Computed values

AlInS3 in R3c
functional: DFT (LDA)
harmonic mean of the directional hole effective masses: 0.637 mₑ

Ga2Ge2STe in P2/m
functional: TASK
harmonic mean of the directional hole effective masses: 0.227 mₑ

Ag2HgS2Se2Si in C2
functional: DFT-PBEsol
remark: doubtful: the gap is so narrow that the bands may be inverted
harmonic mean of the directional hole effective masses: 0.917 mₑ

LaAuS3 in P21/m
functional: DFT-PBEsol
harmonic mean of the directional hole effective masses: 1.082 mₑ
polycrystalline shear modulus in the Voigt-Reuss-Hill approximation: 13.48 GPa
E_VRH: 37.00 GPa
ω_max(Γ) of the simulation cell: 347.8 cm-1
polycrystalline Poisson's ratio ν (Hill average): 0.372
longitudinal wave velocity of the polycrystalline aggregate: 3.346 km s⁻¹

CsIn2O2Rb in Cm
functional: SOGGA
harmonic mean of the directional hole effective masses: 1.041 mₑ

Ba2FLuO3 in P4/nmm
functional: r2SCAN+D3(BJ)-ATM
harmonic mean of the directional hole effective masses: 1.469 mₑ

AuCu2Se4V in P-42m
functional: BLYP
harmonic mean of the directional hole effective masses: 0.648 mₑ

AlInSrTe4 in P4/nbm
functional: DFT-r2SCAN
harmonic mean of the directional hole effective masses: 0.609 mₑ

Rb2Li2ZnCdSe4 in C222
functional: DFT-r2SCAN
harmonic mean of the directional hole effective masses: 0.803 mₑ

Ca4Nb2O9 in P6_3/m
functional: DFT-PBEsol
harmonic mean of the directional hole effective masses: 2.311 mₑ
polycrystalline shear modulus in the Voigt-Reuss-Hill approximation: 49.55 GPa
E_VRH: 128.5 GPa
C11: 213.0 GPa
C12: 105.2 GPa

Cd2STe3Zn2 in Pmm2
functional: DFT-r2SCAN
harmonic mean of the directional hole effective masses: 0.245 mₑ

Ba2MnO6Zr in Fm-3m
functional: DFT-PBEsol
remark: not the ground state; doubtful
harmonic mean of the directional hole effective masses: 3.417 mₑ

AgLuSe3Sr in Cmcm
functional: DFT-r2SCAN
harmonic mean of the directional hole effective masses: 0.453 mₑ

Al2CaTe4 in Cccm
functional: DFT-PBEsol
harmonic mean of the directional hole effective masses: 0.439 mₑ
polycrystalline shear modulus in the Voigt-Reuss-Hill approximation: 16.68 GPa
E_VRH: 42.16 GPa
polycrystalline Poisson's ratio ν (Hill average): 0.264
longitudinal wave velocity of the polycrystalline aggregate: 3.323 km s⁻¹
transverse elastic wave velocity in the polycrystal: 1.881 km s⁻¹

BeZn2STe2 in P63mc
functional: TASK
harmonic mean of the directional hole effective masses: 0.351 mₑ

Ba3O8Sr in Immm
functional: DFT-r2SCAN
harmonic mean of the directional hole effective masses: 2.848 mₑ
ω_max(Γ) of the simulation cell: 917.0 cm-1